{"compound": "Mo1 N2 Zr1", "space_group": "No. 62", "system": "(110) surface plane", "method": "r²SCAN", "surface energy γ [J m-2]": 2.15}
{"compound": "Be1 In2 Te4", "space_group": "No. 82", "system": "(110) surface plane", "method": "r²SCAN", "remark": "may be polar", "surface energy γ [J m-2]": 0.42}
{"compound": "Ca3 Mg6 Si3 Sn2", "space_group": "No. 176", "system": "(10-13) surface plane", "method": "r²SCAN", "surface energy γ [J m-2]": 0.87}
{"compound": "Al4 C5 Zr2", "space_group": "No. 166", "system": "(0001) surface plane", "method": "r²SCAN+rVV10", "surface energy γ [J m-2]": 1.38}
{"compound": "Ge5 O12 Pb1", "space_group": "No. 3", "system": "(231) surface plane", "method": "r²SCAN", "surface energy γ [J m-2]": 1.12}
{"compound": "Fe2RuBe2Si3", "space_group": "P4/mmm", "system": "(110) surface, no spin", "method": "r²SCAN", "surface energy γ [J m-2]": 1.89}
{"compound": "LiZrSe2", "space_group": "Fd-3m", "system": "(100) surface", "method": "r²SCAN", "surface energy γ [J m-2]": 0.36}
{"compound": "NaCuO2", "space_group": "Cmcm", "system": "(010) surface", "method": "r²SCAN+U", "surface energy γ [J m-2]": 0.45}
{"compound": "Ag2 Au1 Ge1", "space_group": "No. 25", "system": "(010) surface plane", "method": "r²SCAN", "remark": "perhaps lowered by a distortion", "surface energy γ [J m-2]": 0.70}
{"compound": "ordered MnGe0.5Si0.5", "space_group": "No. 4", "system": "(001) surface plane", "method": "r²SCAN", "surface energy γ [J m-2]": 1.43}
{"compound": "NaFeAlH6", "space_group": "P312", "system": "(0001) surface, no spin", "method": "r²SCAN+rVV10", "surface energy γ [J m-2]": 0.56}
{"compound": "O6 Sb1 Ta1 Ti1", "space_group": "No. 5", "system": "(100) surface plane", "method": "r²SCAN", "surface energy γ [J m-2]": 0.60}
{"compound": "Mo6 N4 Nb1", "space_group": "No. 12", "system": "(401) surface plane", "method": "r²SCAN", "surface energy γ [J m-2]": 1.86}
{"compound": "Mo1 Zr5", "space_group": "No. 12", "system": "(31-1) surface plane", "method": "r²SCAN", "surface energy γ [J m-2]": 1.75}
{"compound": "BaNb3O6", "space_group": "P6322", "system": "(0001) surface", "method": "r²SCAN", "surface energy γ [J m-2]": 0.95}
{"compound": "Nb1 Tc2 W1", "space_group": "No. 225", "system": "(211) surface plane", "method": "r²SCAN", "surface energy γ [J m-2]": 3.02}
{"compound": "Hf2ZrMoO", "space_group": "P4/mmm", "system": "(101) surface", "method": "GGA-PBEsol", "remark": "perhaps lowered by a distortion", "surface energy γ [J m-2]": 2.24}
{"compound": "Al1 Mg3 Rh4", "space_group": "No. 166", "system": "(11-20) surface plane", "method": "r²SCAN", "surface energy γ [J m-2]": 1.82}
{"compound": "Co2 Mn1 Sc1 Si2", "space_group": "No. 11", "system": "(100) surface plane", "method": "r²SCAN", "surface energy γ [J m-2]": 2.15}
{"compound": "ordered Cs1.5Rb0.5Te1.5S1.5", "space_group": "No. 1", "system": "(011) surface plane", "method": "r²SCAN+rVV10", "surface energy γ [J m-2]": 0.28}
{"compound": "Pt1 Sb1 Se1", "space_group": "No. 198", "system": "(201) surface plane", "method": "LDA", "surface energy γ [J m-2]": 0.83}
{"compound": "Ba2 Ni1 O6 Te1", "space_group": "No. 164", "system": "(10-10) surface plane", "method": "r²SCAN+U", "surface energy γ [J m-2]": 1.04}
{"compound": "Cu1 Fe1 La2 O6", "space_group": "No. 148", "system": "(01-15) surface plane", "method": "r²SCAN", "remark": "may be polar", "surface energy γ [J m-2]": 1.27}
{"compound": "Bi1 Ga2 O4", "space_group": "No. 141", "system": "(001) surface plane", "method": "r²SCAN", "surface energy γ [J m-2]": 0.61}